compound, case, functional, Hirshfeld charge on the Sn atom [e], least positive Hirshfeld charge on one methoxo ligand [e], most positive Hirshfeld charge on one methoxo ligand [e], Hirshfeld spin population on the Sn atom, lowest Hirshfeld spin population on one methoxo ligand, highest Hirshfeld spin population on one methoxo ligand
gaseous Sn(OMe)4⁻, "doublet, anion of: tetramethoxotin", ωB97X-D3(BJ), 0.51, -0.39, -0.36, 0.53, 0.04, 0.20